## In3Al3NP5 in P3m1
N12 results
volume: 20.6 Å³ per atom

## Sn2F3Br in Cmcm, No. 63
r2SCAN+rVV10 results
lattice parameter along the a axis: 4.205 Å
lattice parameter b: 13.62 Å
c lattice constant: 8.642 Å
calculated density: 5.022 g cm⁻³
mean NN distance: 2.348 Å

## HfRuFeAl in F-43m, No. 216
PET-OMat-S (machine-learned potential) results
VRH shear modulus G: 78.29 GPa
modulus of elasticity (Hill average): 203.8 GPa
elastic modulus C11: 270.9 GPa
elastic modulus C12: 121.7 GPa
elastic modulus C44: 80.85 GPa
Hill-averaged Poisson ratio: 0.302

## Cu2Al2SeSTe2 in C2, No. 5
SCAN results
remark: doubtful: it includes the strain energy of another functional's geometry
ΔE_f: -0.57 eV per atom